Q: What does DFT (r2SCAN) give for La3AsTe2 (#194)?
A: The mass density is 6.32 g/cm^3 and the energy of cohesion is 5.06 eV/atom.

Task: estimate the DFT (r2SCAN) result for LiBeH3 (P-1).
Answer: E_f -0.26 eV/atom

Task: estimate the DFT (r2SCAN) result for Mn2Ce3N6 (#139).
Answer: average volume per atom 12.4 Å³/atom

Task: estimate the DFT-PBE result for La2O2Se (Amm2).
Answer: mass density 5.66 g/cm^3 and energy of cohesion 6.06 eV/atom

Q: What does r2SCAN linear response, Monte Carlo give for V4O5 (#87)?
A: The Néel point calculated by the linear-response method is 357 K.

Task: estimate the GW (G0W0 from r2SCAN) result for TaAgCs2S4 (#5) (start: r²SCAN).
Answer: calculated band gap 4.11 eV

Task: estimate the DFT (r2SCAN) result for Sr5PtCd2 (Fmmm).
Answer: average volume per atom 36.1 Å³/atom

Task: estimate the DFT (r2SCAN) result for K3TeBr (R-3).
Answer: mass density 2.29 g/cm^3, energy relative to competing phases 104 meV atom⁻¹ and energy of cohesion 2.66 eV/atom

Q: What does r2SCAN+U give for WK2F7 (#20)?
A: The mass density is 3.45 g/cm^3 and the energy relative to competing phases is 9 meV atom⁻¹.

Task: estimate the optB86b-vdW result for PtCs2Te3 (#12).
Answer: calculated band gap 0.00 eV

Task: estimate the DFT-PBE result for WFeO4 (#216).
Answer: E_f -1.78 eV/atom
In the lab, WFeO4 (P2/c) shows a formation enthalpy of -276 kcal/mol, or -1.99 eV/atom (298 K).

Task: estimate the r2SCAN+rVV10 result for MnBiS2Br (#12).
Answer: E_f -0.85 eV/atom